Ba2Au2In in Immm
functional: OFR2
formation enthalpy: -0.7 eV per atom

Cu6ZnGa in P-6m2, No. 187
functional: PET-MAD-S 1.6 (machine-learned potential)
remark: without LO-TO splitting
highest-frequency Γ mode without LO–TO splitting: 241 cm-1

Sr2ThCu2S5 in C2/m, No. 12
functional: r2SCAN+D4
orientationally averaged effective hole mass (harmonic average): 0.746 m_e

Al2AsSb in P-4m2, No. 115, -1% uniaxial strain along [110]
functional: PBEsol on HSE06 bands+SOC
μ_n (directional avg., T = 300 K): 1657 cm² V⁻¹ s⁻¹
μ_e along the stress axis at 300 K: 1678 cm² V⁻¹ s⁻¹
mean electron mobility transverse to the applied stress at 300 K: 1647 cm² V⁻¹ s⁻¹
directionally averaged hole mobility at 300 K: 639.9 cm² V⁻¹ s⁻¹
hole mobility along the stress direction at 300 K: 797.5 cm² V⁻¹ s⁻¹
μ_p (⊥ stress, avg., 300 K): 561.2 cm² V⁻¹ s⁻¹

Rb2CaZnF6 in Fm-3m, No. 225
functional: r2SCAN+D4
remark: without LO-TO splitting
highest-frequency Γ mode without LO–TO splitting: 501 cm-1

Ga5PAs3Sb in R3m, No. 160, +1.5% uniaxial strain along [11-20]
functional: r²SCAN
ΔE vs. the undeformed cell: 1.851 meV/atom
uniaxial stress (+ tensile, − compressive): 1.655 GPa

Sr2Sn3O8 in C2/m, No. 12
functional: MACE-MPA-0 (machine-learned potential)
bulk elastic modulus: 100 GPa

Cs2NaInH6 in Fm-3m, No. 225
functional: TPSSh
computed band-gap energy: 2.3 eV

NaSr2AsO in P4/mmm, No. 123
functional: WC
formation enthalpy: -1.7 eV per atom

Zn2SnSe4 in I-4, No. 82
functional: OFR2
electron effective mass m*: 0.13 m_e

K2MgCdP2 in P-4m2, No. 115
functional: PET-OMAD-S (machine-learned potential)
lowest optical-branch frequency at the BZ center (negative for an imaginary mode): 96.66 cm-1
average κ_L at 300 K: 2.445 W/(m K)
lattice thermal conductivity κ_⊥ (normal to c) at 300 K: 3.141 W/(m K)
κ_L,c(300 K): 1.052 W/(m K)
κ_l,avg (300 K, no isotope scattering): 2.468 W/(m K)

FrRb3Br4 in Cmmm, No. 65
functional: B1WC
computed smallest valence-to-conduction band gap at the same k-point: 5.310 eV

BaMg2O3 in Immm, No. 71, at 4 GPa
functional: PBEsol
volume: 13 Å³/atom

Ti2NiAu in P4mm, No. 99, +2.4% biaxial strain in the (100) plane
functional: r²SCAN
remark: without LO-TO splitting
highest-frequency Γ mode without LO–TO splitting: 289 cm-1

RuIr5 in Cmmm, No. 65, +1% biaxial strain in the (001) plane
functional: PBEsol
volume: 14 Å³/atom

TiRh2Ge2 in I4/mmm, +2% biaxial strain in the (001) plane
functional: r²SCAN
strain component in the direction normal to (001): -1.679 %